DFT results

## tetragonal Ni3Fe4 (I4/mmm)
MEAM (force field) results
remark: without LO-TO splitting
highest optical phonon frequency at Γ: 297 1/cm

## orthorhombic TaCoGa2 (Cmcm)
PBEsol results
remark: without LO-TO splitting
highest optical phonon frequency at Γ: 292 1/cm